{"compound": "V6BP2", "space_group": "P-62m", "method": "r2SCAN", "wavelength (dip in reflectance) [nm]": 440, "reflectance (dip in reflectance) [%]": 53}
{"compound": "tetragonal TiIrPtZn", "space_group": "I-4m2", "method": "r2SCAN", "wavelength (dip in reflectance) [nm]": 700, "reflectance (dip in reflectance) [%]": 52}